DFT results

Hg4Si3GeS4 in Cm / PET-OMAD-S (machine-learned potential) / volume: 20.8 Å³/atom
Pt2S3Se in C2/m, 2D sheet, 1 layer / HSEsol / calculated band gap: 2.30 eV
RuCo3 in P-3m1, (10-10) surface, 4.4 Å film / r2SCAN meta-GGA / mean distance to the nearest neighbour: 2.421 Å / distance between the film's outermost nuclei: 2.946 Å / shortest distance between two atoms: 2.376 Å
Mg2CuAs2O8 in P-1, (001) surface, 18.6 Å film / optB88-vdW / electron affinity: 6.41 eV
ilmenite MgTiO3 / DFT (PBEsol) / shear modulus (Hill average): 88.94 GPa / Young's modulus (Hill average): 227.8 GPa / elastic constant C11: 329.4 GPa / elastic constant C12: 143.6 GPa / elastic constant C13: 91.01 GPa / elastic constant C33: 267.4 GPa
RbLiCuAs in P21/m / DFT (PBEsol) (remark: doubtful) / hole mass (harmonic mean over directions): 0.267 m_e
Sc3Cu4Si4 in C2/m, neutral V_Cu defect, 33-atom cell, from the pure elements / TM (remark: doubtful: it includes the strain energy of another functional's geometry) / formation energy: 1.64 eV
Rh6Ni5 in P-1 / r2SCAN meta-GGA (remark: doubtful) / volume: 12.5 Å³/atom
MnTiVSe4 in P1, Ru_Ti defect, 1 in 4 / HSE06 hybrid DFT / calculated widest gap near the Fermi level: 1.155 eV / calculated gap between filled and empty levels: 1.155 eV / net spin moment of the cell: 0.000 μB / largest spin moment on one atom: 4.524 μB
Pb5CdSe3Te3 in P1, Sb_Te defect (next to 1 Cd and 5 Pb), 1 in 6 / r2SCAN meta-GGA / lattice constant a: 4.391 Å / lattice constant b: 7.695 Å / lattice constant c: 11.76 Å / mean distance from the doped site to its 6 nearest neighbours: 3.118 Å / change in volume per atom: -0.558 %
In2GaAlSb4 in P-4m2 / r2SCAN meta-GGA / lattice constant a: 4.490 Å / lattice constant c: 25.43 Å
MgScRhIn3 in Pmma, Hf_Sc defect, 1 in 4 / r2SCAN meta-GGA / density of states within about 0.4 eV of the Fermi level: 0.310 states/eV per atom
Al2AsBi in I-42d / r2SCAN meta-GGA / volume: 27.1 Å³/atom
Cu2Ga4P2SeS3 in C2 / r2SCAN meta-GGA / hole mass (harmonic mean over directions): 0.378 m_e / shear modulus (Hill average): 42.31 GPa / Young's modulus (Hill average): 108.5 GPa / energy of mixing from CuGa2PSe2 and CuGa2PS2 in the I-4m2 structure: 0.805 meV/atom / Poisson's ratio (Hill average): 0.282 / longitudinal speed of sound in a polycrystal: 5.553 km/s
Ba2AuN(11-20) in R-3m, 14.0 Å film / DFT (PBEsol) / ionization energy: 2.63 eV
Cu4Zn8Sn in C2/m, Cd_Zn defect (14-fold site), 1 in 16 / DFT-LDA (remark: doubtful: it includes the strain energy of another functional's geometry) / substitution energy: 0.29 eV